OH/H-terminated Ge(100)-(2×1) (one of each per dimer, all OH on the same side of the dimer row), Cl atom (bonded to Hf; one of 4 alike) of intact adsorbed HfCl4, coverage 0.78 per nm² by HSE06 ΔSCF on r2SCAN+rVV10 geometries (remark: not checked against measurements; at best metastable, as a reacted form is lower) -> Cl 2p3/2 binding energy shift relative to Cl bonded to Hf in gas-phase HfCl₄ -3.10 eV
amorphous HfO₂ with 6.7 OH groups/nm², Cl atom (in Cl5W; bonded to W, and to Hf of the surface) of reacted WCl6 (split into Cl5W (on Hf and O) and Cl (on Hf)), coverage 0.84 per nm² by r2SCAN ΔSCF on r2SCAN+rVV10 geometries (remark: not checked against measurements; one small patch, and a learned potential made the glass; other products may be lower) -> Cl 2p3/2 binding energy shift relative to Cl bonded to W in gas-phase WCl₆ -1.84 eV, Cl 2p3/2 BE shift, initial-state part (reference: Cl bonded to W in gas-phase WCl₆) -1.07 eV, screening contribution to the Cl 2p3/2 binding energy shift with respect to Cl bound to W in gaseous WCl₆ -0.77 eV
AlN(0001) with 75% F coverage relative to the top-layer Al sites, Cl atom (bonded to Al) of intact adsorbed AlCl3, coverage 1.00 per nm² by r2SCAN ΔSCF on r2SCAN+rVV10 geometries (remark: not checked against measurements; the slab has an unscreened polarization field; partly dissociated, with a bond stretched by over 18%; at best metastable, as a reacted form is lower; a bond of the surface opens) -> Cl 2p3/2 binding energy shift relative to Cl bonded to Al in gas-phase AlCl₃ -1.20 eV, Cl 2p3/2 BE shift, initial-state part (reference: Cl bonded to Al in gas-phase AlCl₃) -0.30 eV, screening contribution to the Cl 2p3/2 binding energy shift with respect to Cl bound to Al in gaseous AlCl₃ -0.90 eV
hydroxylated m-ZrO₂(-111) at a bridging OH coverage of 4.5 nm⁻², Cl atom (in Cl4Ta; bonded to Ta, and to Zr of the surface; accepting an H bond from O; Cl-Ta 2.63 Å, Cl-surface Zr 2.75 Å) of the adsorbed product of the step O-H* + TaCl5 → O-TaCl4* + HCl, coverage 0.75 per nm² by r2SCAN ΔSCF on r2SCAN+rVV10 geometries (remark: not checked against measurements; the product may have lower forms) -> Cl 2p3/2 BE shift from the 5-atom average of Cl bonded to Ta in gas-phase TaCl₅ -2.87 eV, initial-state contribution to the Cl 2p3/2 XPS shift relative to Cl bonded to Ta in the isolated TaCl₅ molecule, averaged over 5 such atoms -1.86 eV, screening contribution to the Cl 2p3/2 CLS with respect to Cl bonded to Ta in TaCl₅(g), averaged over 5 such reference atoms -1.01 eV
bare Ir(111), Cl atom (bonded to W) of intact adsorbed WCl5, coverage 0.98 per nm² by PBEsol ΔSCF on r2SCAN+rVV10 geometries (remark: not checked against measurements; a charge-transfer final state, so the main line may lie higher) -> BE(Cl 2p3/2) + Φ(adsorbate-free surface) − BE(Cl 2p3/2, Cl bonded to H in HCl gas) -3.92 eV
clean W(110), Cl atom (bonded to 3 W of the surface; one of 3 alike) of reacted NbCl5 (split into Cl2Nb (on W) and 3 × Cl (on W)), coverage 0.88 per nm² by RPBE ΔSCF on r2SCAN+rVV10 geometries (remark: not checked against measurements; other products may be lower) -> ΔEB(Cl 2p3/2) + Φ(adsorbate-free surface), relative to the average over 5 Cl bonded to Nb in gaseous NbCl₅ -1.54 eV
bare 2×2 adatom–rest-atom reconstructed (111) face of Si, Cl atom (in ClH2Si; bonded to Si) of reacted SiH2Cl2 (split into ClH2Si (on Si) and Cl (on Si)), coverage 0.65 per nm² by r2SCAN ΔSCF on r2SCAN+rVV10 geometries (remark: not checked against measurements; the real surface's full reconstruction is left out; other products may be lower) -> Cl 2p3/2 binding energy shift relative to Cl bonded to Si in gas-phase SiH₂Cl₂ -2.01 eV, Cl 2p3/2 BE shift, initial-state part (reference: Cl bonded to Si in gas-phase SiH₂Cl₂) -0.12 eV, screening contribution to the Cl 2p3/2 binding energy shift with respect to Cl bound to Si in gaseous SiH₂Cl₂ -1.89 eV